Calculated properties

r²SCAN+D3(BJ) gives Cl2Ir2OS [Pm, #6] (remark: doubtful: the cell and its end members may not have kept one structure) an E_mix (ref. IrSCl and IrOCl, both P3m1) of 8.137 meV/atom.